V3B2 [P4/mbm] / r²SCAN / calculated band gap 0.0 eV; vs experiment: band gap = 0 eV (metallic, no gap)
triclinic V₄MgO₁₀ [P1̄], temperature: 600 K / r²SCAN+U / phonon thermal conductivity 4.4 W/mK / κL (isotopically pure) 4.4 W/mK / lattice contribution to the thermal conductivity with 100 nm grains 3.5 W/mK / thermal diffusivity α (lattice only) 1.4 mm²/s / volumetric heat capacity at constant volume 3.09 MJ/(m³ K) / heat-capacity-weighted phonon–phonon linewidth in per cent of frequency 4.1